First-principles data

Y3VO6 [Ia-3] by r2SCAN+U (remark: the magnetic order is undecided) => maximum magnetic moment on an individual atom 1.62 Bohr magnetons, magnetisation μ_0M 0.17 T, FM stabilisation energy against the most favourable competing order 0.0 meV per magnetic atom
Fe2AlO4 spinel by r2SCAN meta-GGA => maximum magnetic moment on an individual atom 3.75 Bohr magnetons, magnetisation μ_0M 1.49 T, magnitude of the spin polarization at the Fermi level 100 %, FM stabilisation energy against the most favourable competing order 22 meV per magnetic atom
Hf2TcSi2 [P4/mbm] by r2SCAN meta-GGA (remark: the magnetic order is undecided) => maximum magnetic moment on an individual atom 0.28 Bohr magnetons, magnetisation μ_0M 0.05 T, magnitude of the spin polarization at the Fermi level 35 %, FM stabilisation energy against the most favourable competing order 1.2 meV per magnetic atom
MnIn15Se16S8 [P1] by r2SCAN+rVV10 (remark: the magnetic order is undecided) => maximum magnetic moment on an individual atom 3.65 Bohr magnetons, magnetisation μ_0M 0.04 T, FM stabilisation energy against the most favourable competing order 0.0 meV per magnetic atom
Ti6SnBi [Amm2] by r2SCAN meta-GGA => maximum magnetic moment on an individual atom 1.14 Bohr magnetons, magnetisation μ_0M 0.00 T, magnitude of the spin polarization at the Fermi level 0.00 %, FM stabilisation energy against the most favourable competing order -38 meV per magnetic atom
ZrTi2Te [Cmcm] by r2SCAN meta-GGA => maximum magnetic moment on an individual atom 0.73 Bohr magnetons, magnetisation μ_0M 0.00 T, magnitude of the spin polarization at the Fermi level 0.00 %, FM stabilisation energy against the most favourable competing order -27 meV per magnetic atom
ordered Hf0.25Ti0.75 [P6/mmm] by r2SCAN+rVV10 => maximum magnetic moment on an individual atom 0.69 Bohr magnetons, magnetisation μ_0M 0.00 T, magnitude of the spin polarization at the Fermi level 0.00 %, FM stabilisation energy against the most favourable competing order -11 meV per magnetic atom
BaSrNiWO6 [F-43m] by r2SCAN+U+rVV10 => maximum magnetic moment on an individual atom 1.72 Bohr magnetons, magnetisation μ_0M 0.00 T, FM stabilisation energy against the most favourable competing order -14 meV per magnetic atom
CuC32N8F16 [P-1] by r2SCAN meta-GGA (remark: the magnetic order is undecided) => maximum magnetic moment on an individual atom 0.64 Bohr magnetons, magnetisation μ_0M 0.02 T, FM stabilisation energy against the most favourable competing order 0.0 meV per magnetic atom
Ba8Ca3Nb5O24 [I4/mmm] by r2SCAN meta-GGA => maximum magnetic moment on an individual atom 0.10 Bohr magnetons, magnetisation μ_0M 0.02 T, magnitude of the spin polarization at the Fermi level 80 %, FM stabilisation energy against the most favourable competing order 4 meV per magnetic atom
Ca8Mn8ZrSi7O32 [Cm] by HSE06 hybrid DFT => maximum magnetic moment on an individual atom 4.27 Bohr magnetons, magnetisation μ_0M 0.00 T, FM stabilisation energy against the most favourable competing order -9 meV per magnetic atom
ordered Ba0.875Ca0.125W2O6 [C2/m] by r2SCAN+U (remark: the magnetic order is undecided) => maximum magnetic moment on an individual atom 0.46 Bohr magnetons, magnetisation μ_0M 0.17 T, FM stabilisation energy against the most favourable competing order 0.0 meV per magnetic atom